DFT results

compound	method	remark	result
reaction NH3* + Br* → NH2* + HBr* on Si-terminated ZrSi2(021) (axes c < a < b)	harmonic transition-state theory on optB88-vdW//rev-vdW-DF2	the same calculation in rev-vdW-DF2 missed its lab check on barriers	log10(kf/s⁻¹) at 200 °C, per site at unit coverages 0.0; log10(kf/s⁻¹) at 300 °C, per site at unit coverages 2.2; log10(kf/s⁻¹) at 400 °C, per site at unit coverages 3.8; log10 of the reverse rate constant in s⁻¹ at 300 °C, per site at unit coverages 9.2
formation of cyclo[CCCH₂CH₂CCHCHCH₂]* and H* from cyclo[CCCH₂CH₂CHCHCHCH₂]* on the Rh(211) facet	harmonic transition-state theory on optB88-vdW//rev-vdW-DF2	the same calculation in rev-vdW-DF2 missed its lab check on barriers	log10 of the forward rate constant in s⁻¹ at 200 °C 4.7; log10 of the forward rate constant in s⁻¹ at 300 °C 6.1; log10 of the forward rate constant in s⁻¹ at 400 °C 7.2; log10 of the reverse rate constant in s⁻¹ at 300 °C, per site at unit coverages 8.0
reaction Ti(CH3)2Cp2* + H* → Ti(CH3)Cp2* + CH4* on Al-terminated Al3Ti(110)	harmonic transition-state theory on r2SCAN+rVV10//rev-vdW-DF2	the same calculation in rev-vdW-DF2 missed its lab check on barriers; may include the slab's own magnetism	log10(kf/s⁻¹) at 200 °C, per site at unit coverages 0.5; log10(kf/s⁻¹) at 300 °C, per site at unit coverages 2.8; log10(kf/s⁻¹) at 400 °C, per site at unit coverages 4.5; log10 of the reverse rate constant in s⁻¹ at 300 °C, per site at unit coverages -5.5
decomposition of surface-bound SiF₂ to surface-bound SiF and fluorine adatom on Ru(0001)	harmonic transition-state theory on RPBE//rev-vdW-DF2	-	log10 of the forward rate constant in s⁻¹ at 200 °C 1.3; log10 of the forward rate constant in s⁻¹ at 300 °C 3.3; log10 of the forward rate constant in s⁻¹ at 400 °C 4.7; log10 of the reverse rate constant in s⁻¹ at 300 °C, per site at unit coverages 9.5; log10 γ at 300 °C, γ = reaction probability per gas-surface collision 0.0